Crystal	Case	Functional	Remark	Result
the reaction CH3OH* → CH2OH* + H* on Ru(0001) precovered with 1.3 PhEt per nm²	1.59 nm² cell, PhEt: ethylbenzene	harmonic transition-state theory on r2SCAN+rVV10//rev-vdW-DF2	the same calculation in rev-vdW-DF2 missed its lab check on clean surfaces' barriers	log10 of the forward rate coefficient in s⁻¹ at 200 °C 5.6; log10 of the forward rate coefficient in s⁻¹ at 300 °C 6.7; log10 of the forward rate coefficient in s⁻¹ at 400 °C 7.5; log10 of the reverse reaction rate per site in s⁻¹ at unit coverages and 300 °C 3.3
MoOF4 + Si → MoOF3 + SiF reaction with all species adsorbed on Mo(110)	-	harmonic transition-state theory on r2SCAN+rVV10//rev-vdW-DF2	the same calculation in rev-vdW-DF2 missed its lab check on barriers; the saddle is mainly another motion than the bond's breaking	log10 of the forward rate constant in s⁻¹ at 200 °C, per site at unit coverages 7.2; log10 of the forward rate constant in s⁻¹ at 300 °C, per site at unit coverages 8.2; log10 of the forward rate constant in s⁻¹ at 400 °C, per site at unit coverages 8.9; log10 of the reverse reaction rate per site in s⁻¹ at unit coverages and 300 °C 1.1